Simulation summary

GeN₄Sn₂ (P2₁/m)
functional: PET-MAD-S 1.6 (machine-learned potential)
incompressibility: 138 GPa

Ta2CuNiAl8 (P4/mmm)
functional: SevenNet-l3i5 (machine-learned potential)
incompressibility: 119 GPa

As₂Ga₂InP (P3m1)
functional: DFT-PBE
incompressibility: 59 GPa

cubic BaF₂ (Fm3̄m)
functional: DFT-PBE
incompressibility: 54 GPa
lab value: bulk modulus = 58.1 GPa (adiabatic)